Calculated properties

When Ti₅Rh₂In₄ in Pbam, orthorhombic is calculated with r²SCAN, the imaginary dielectric function ε_2 (interband only) at 0.5 eV is 69, the imaginary dielectric function ε_2 (interband only) at 0.75 eV is 53, the imaginary dielectric function ε_2 (interband only) at 1 eV is 43, the imaginary dielectric function ε_2 (interband only) at 1.25 eV is 33, the imaginary dielectric function ε_2 (interband only) at 1.5 eV is 29 and the imaginary dielectric function ε_2 (interband only) at 2 eV is 22.
When Y₃Ni₄Sn₂ in C2/m, monoclinic is calculated with r²SCAN, the imaginary dielectric function ε_2 (interband only) at 3 eV is 9.5 and the imaginary dielectric function ε_2 (interband only) at 5 eV is 7.7.
We ran r²SCAN on MgRuRhSi in F-43m, cubic and found that its imaginary dielectric function ε_2 (interband only) at 3 eV is 12 and its imaginary dielectric function ε_2 (interband only) at 5 eV is 5.4.
When Pd₈Ga₂As in C2/m, monoclinic is calculated with r²SCAN, the imaginary dielectric function ε_2 (interband only) at 3 eV is 12 and the imaginary dielectric function ε_2 (interband only) at 5 eV is 6.2.
We ran r²SCAN on Pd₂Zn in I4/mmm, tetragonal and found that its imaginary dielectric function ε_2 (interband only) at 3 eV is 8.8 and its imaginary dielectric function ε_2 (interband only) at 5 eV is 5.4.
When Hf₄ZrCu in P4/mmm, tetragonal is calculated with r²SCAN, the imaginary dielectric function ε_2 (interband only) at 0.5 eV is 67, the imaginary dielectric function ε_2 (interband only) at 0.75 eV is 58, the imaginary dielectric function ε_2 (interband only) at 1 eV is 42, the imaginary dielectric function ε_2 (interband only) at 1.25 eV is 38, the imaginary dielectric function ε_2 (interband only) at 1.5 eV is 30 and the imaginary dielectric function ε_2 (interband only) at 2 eV is 16.
We ran r²SCAN on Pd₈SnTe₂ in C2/m, monoclinic and found that its imaginary dielectric function ε_2 (interband only) at 0.5 eV is 62, its imaginary dielectric function ε_2 (interband only) at 0.75 eV is 47, its imaginary dielectric function ε_2 (interband only) at 1 eV is 45, its imaginary dielectric function ε_2 (interband only) at 1.25 eV is 43, its imaginary dielectric function ε_2 (interband only) at 1.5 eV is 31 and its imaginary dielectric function ε_2 (interband only) at 2 eV is 18.
When Sc₂Pt₂InGa₃ in Cm, monoclinic is calculated with r²SCAN, the imaginary dielectric function ε_2 (interband only) at 0.5 eV is 46, the imaginary dielectric function ε_2 (interband only) at 0.75 eV is 30, the imaginary dielectric function ε_2 (interband only) at 1 eV is 22, the imaginary dielectric function ε_2 (interband only) at 1.25 eV is 26, the imaginary dielectric function ε_2 (interband only) at 1.5 eV is 27 and the imaginary dielectric function ε_2 (interband only) at 2 eV is 20.
When Ti₅Sn₃O in P6₃/mcm, hexagonal is calculated with r²SCAN, the imaginary dielectric function ε_2 (interband only) at 0.5 eV is 45, the imaginary dielectric function ε_2 (interband only) at 0.75 eV is 32, the imaginary dielectric function ε_2 (interband only) at 1 eV is 28, the imaginary dielectric function ε_2 (interband only) at 1.25 eV is 27, the imaginary dielectric function ε_2 (interband only) at 1.5 eV is 23 and the imaginary dielectric function ε_2 (interband only) at 2 eV is 20.
We ran r²SCAN on Fe₄Pt in I4/m, tetragonal and found that its imaginary dielectric function ε_2 (interband only) at 0.5 eV is 83, its imaginary dielectric function ε_2 (interband only) at 0.75 eV is 50, its imaginary dielectric function ε_2 (interband only) at 1 eV is 32, its imaginary dielectric function ε_2 (interband only) at 1.25 eV is 30, its imaginary dielectric function ε_2 (interband only) at 1.5 eV is 24 and its imaginary dielectric function ε_2 (interband only) at 2 eV is 19.
We ran r²SCAN on Mn₃GeN in I4/mcm, tetragonal and found that its imaginary dielectric function ε_2 (interband only) at 0.5 eV is 57, its imaginary dielectric function ε_2 (interband only) at 0.75 eV is 31, its imaginary dielectric function ε_2 (interband only) at 1 eV is 30, its imaginary dielectric function ε_2 (interband only) at 1.25 eV is 22, its imaginary dielectric function ε_2 (interband only) at 1.5 eV is 24 and its imaginary dielectric function ε_2 (interband only) at 2 eV is 18.
We ran r²SCAN on UNi₄Sn in F-43m, cubic and found that its imaginary dielectric function ε_2 (interband only) at 0.5 eV is 70, its imaginary dielectric function ε_2 (interband only) at 0.75 eV is 41, its imaginary dielectric function ε_2 (interband only) at 1 eV is 37, its imaginary dielectric function ε_2 (interband only) at 1.25 eV is 33, its imaginary dielectric function ε_2 (interband only) at 1.5 eV is 29 and its imaginary dielectric function ε_2 (interband only) at 2 eV is 24.
We ran r²SCAN on AgZn₂GaSe₄ in Pm, monoclinic and found that its imaginary dielectric function ε_2 (interband only) at 3 eV is 3.4 and its imaginary dielectric function ε_2 (interband only) at 5 eV is 8.5.
We ran r²SCAN on PdBi in P6₃/mmc, hexagonal and found that its imaginary dielectric function ε_2 (interband only) at 3 eV is 9.9 and its imaginary dielectric function ε_2 (interband only) at 5 eV is 4.9.
We ran r²SCAN on sillenite Bi₁₂AlO₂₀ and found that its imaginary dielectric function ε_2 (interband only) at 3 eV is 0.15 and its imaginary dielectric function ε_2 (interband only) at 5 eV is 7.6.
We ran r²SCAN on Ag₃Au₂Zn₃ in Pmmm, orthorhombic and found that its imaginary dielectric function ε_2 (interband only) at 3 eV is 4.4 and its imaginary dielectric function ε_2 (interband only) at 5 eV is 4.2.